When ordered Sn0.5Si1.5GeC in P3m1 is calculated with DFT (LDA), the DOS within ~0.2 eV of EF is 0.204 states/eV per atom.